DFT results

Task: estimate the DFT-LDA result for W replacing Mo in Ta3Mo2Rh (P4/mmm, No. 123) (on 1 of 8 sublattice sites) (remark: doubtful: it includes the strain energy of another functional's geometry).
Answer: substitution energy 0.22 eV

Task: estimate the HSE06+D3(BJ) result for an isolated sheet of TaGeTe4 (Cmc2_1, No. 36) (1-layer).
Answer: computed band gap 0.00 eV

Task: estimate the r²SCAN result for KHfBr2Cl (Cmcm, No. 63).
Answer: Br–neighbour distance averaged over the 2 closest atoms 2.782 angstrom

Task: estimate the SevenNet-0 (machine-learned potential) result for a neutral Ti-on-Sr antisite in Sr2TiRuO6 (Fm-3m) (40-atom cell, from the pure elements).
Answer: ΔE_f 0.49 eV